{"formula": "La3HfBi5", "sg": "P63/mcm", "case": "Y substituting for La, 1 in 12", "xc": "HSE06 hybrid DFT", "density of states within about 0.4 eV of the Fermi energy [states/eV per atom]": 0.244}
{"formula": "NbTe5", "sg": "Cmcm", "case": "neutral tellurium-on-niobium antisite defect (TeNb), supercell of 36 atoms", "xc": "r²SCAN+D3(BJ)", "density of states within about 0.4 eV of the Fermi energy [states/eV per atom]": 0.388}
{"formula": "Sc7Cl12", "sg": "R-3", "case": "Y substituting for Sc (6-fold site), 1 in 14", "xc": "r2SCAN meta-GGA", "density of states within about 0.4 eV of the Fermi energy [states/eV per atom]": 0.702}
{"formula": "Zr5Pb3", "sg": "P63/mcm", "case": "Sn substituting for Pb, 1 in 12", "xc": "DFT (PBEsol)", "density of states within about 0.4 eV of the Fermi energy [states/eV per atom]": 0.706}
{"formula": "ordered Hf0.5Zr0.5PdCuAl", "sg": "P-4m2", "case": "neutral aluminum-on-copper antisite defect (AlCu), supercell of 32 atoms", "xc": "HSE06 hybrid DFT", "density of states within about 0.4 eV of the Fermi energy [states/eV per atom]": 0.218}
{"formula": "Fe6GaGe", "sg": "P-6m2", "case": "neutral Fe vacancy (site 2 of 2), 24-atom cell", "xc": "OFR2", "density of states within about 0.4 eV of the Fermi energy [states/eV per atom]": 0.680, "DOS spin polarization near EF [%]": -22.20, "net spin magnetisation per cell [μ_B]": 37.13, "highest spin magnetic moment among all atomic sites [μ_B]": 2.298}
{"formula": "YPt2Zn", "sg": "P4/mmm", "xc": "r2SCAN meta-GGA", "density of states within about 0.4 eV of the Fermi energy [states/eV per atom]": 0.226}
{"formula": "Mo3Ge2Si4", "sg": "I4/mmm", "case": "bismuth-for-germanium substitution (BiGe), with 10% bismuth", "xc": "DFT (PBEsol)", "density of states within about 0.4 eV of the Fermi energy [states/eV per atom]": 0.186}